Simulation summary

Q: What does DFT-r2SCAN give for F segregant at the coincidence interface between Rh(111) and β-Si₃N₄(0001) (interfacial solute density of one atom per 1.56 nm², 25:3 surface cells in coincidence at 30°, Si₃N₄ side strained by 2% and 2%) (remark: not checked against measurements; an idealized interface, with no sites tried inside the Si3N4; the host has moments that may be an artifact; may not be fully relaxed; includes a transfer of charge that parted faces wouldn't have)?
A: The E_seg^FS, solute from a bulk substitutional site in Rh to the Si₃N₄ fracture surface (negative = binding) is -5.54 eV.

Task: estimate the DFT-r2SCAN result for Mo at the Rh/TiN coincidence phase boundary with (111) planes facing each other and Ti-terminated TiN (interfacial solute density of one atom per 1.00 nm², 16:13 surface cells in coincidence at 13.9°, TiN side strained by -0.4% and -0.4%) (remark: not checked against measurements; an idealized interface, with no sites tried inside the TiN; the conductor would break within itself first).
Answer: surface segregation energy, substitutional solute in bulk Rh to the Rh fracture surface, negative if bound -0.31 eV